Computed values

intermetallic PtCu5 [P4/mmm] / DFT (PBEsol) / density of states within about 0.2 eV of the Fermi level: 0.345 states/eV per atom
intermetallic Fe2RuPd2Ni3 [Pmm2] / DFT (PBE) / density of states within about 0.2 eV of the Fermi level: 1.076 states/eV per atom / spin polarisation near the Fermi level: -11.34 % / largest spin moment on one atom: 3.049 μB